1. LiBiZr2O6 (space group P4/mmm, tetragonal): mBJ theoretical smallest direct gap 3.651 eV